First-principles data

| Formula | Symmetry | Case | Theory | Remark | Result |
|---|---|---|---|---|---|
| cubic HfVCo4 | F-43m | neutral cobalt vacancy defect, 24-atom cell | MS-PBEl | - | DOS within ~0.4 eV of E_F 1.005 states/eV per atom; spin polarisation near the Fermi level 16.18 % |
| rhombohedral Pd5Ni | R32 | - | r2SCAN-L | - | DOS within ~0.4 eV of E_F 1.528 states/eV per atom; spin polarisation near the Fermi level -38.82 %; largest on-site spin moment 1.048 μ_B |
| orthorhombic LaNi3PtGa6 | Amm2 | - | r2SCAN | - | DOS within ~0.4 eV of E_F 0.382 states/eV per atom; LaPt4Ga6–LaNi4Ga6 mixing energy (P-6m2 endmembers as reference) -2.334 meV atom⁻¹ |
| tetragonal BaPdAlSi2 | I-4m2 | rubidium atom occupying a barium lattice site, 1 in 5 | r2SCAN | - | DOS within ~0.4 eV of E_F 0.281 states/eV per atom |
| La2Pt3AgGe4 | C222 | Sb substituting for Ge (site 3 of 3), 1 in 12 | HSE06 | - | DOS within ~0.4 eV of E_F 0.326 states/eV per atom |
| tetragonal Ca4Au6In2Al7Ga | I-42m | - | PBEsol | - | DOS within ~0.4 eV of E_F 0.404 states/eV per atom; Ca2Au3InGa4–Ca2Au3InAl4 mixing energy (P-4m2 endmembers as reference) 7.000 meV atom⁻¹ |
| orthorhombic Ba3Ge2Si2 | Immm | aluminum atom occupying a silicon lattice site, 1 in 10 | HSE06 | - | DOS within ~0.4 eV of E_F 0.418 states/eV per atom |
| monoclinic LaPtGeSi | P21/m | lead atom occupying a germanium lattice site, 1 in 8 | PBEsol | - | DOS within ~0.4 eV of E_F 0.365 states/eV per atom |
| YRe4Si2 | P42/mnm | Pb substituting for Si, 1 in 8 | HSE12s | - | DOS within ~0.4 eV of E_F 0.349 states/eV per atom |
| cubic ScIr2In | Fm-3m | neutral scandium antisite on the indium site, 32-atom cell | HSE06 | doubtful: the average over energy may be far from the value at the Fermi level itself, and can even change the other way | DOS within ~0.4 eV of E_F 0.143 states/eV per atom |
| trigonal Cu2Al3 | P-3m1 | palladium atom occupying a copper lattice site, 1 in 12 | r2SCAN | - | DOS within ~0.4 eV of E_F 0.237 states/eV per atom |
| Ta3Mo4Cr | P4/mmm | - | r2SCAN+rVV10 | - | DOS within ~0.4 eV of E_F 0.559 states/eV per atom |